Calculated properties

Y$_4$As$_3$Sb [Cmmm]; DFT (r2SCAN); unit cell dimension a: 8.392 angstrom; b-axis length: 11.85 angstrom; unit-cell edge length c: 4.180 angstrom; density: 5.610 g/cm^3; average nearest-neighbour interatomic distance: 2.930 angstrom
CrGeS$_2$ [R$\bar{3}$m]; MACE-MPA-0 (machine-learned potential) (remark: not the ground state); formation energy from the elements: -0.34 eV per atom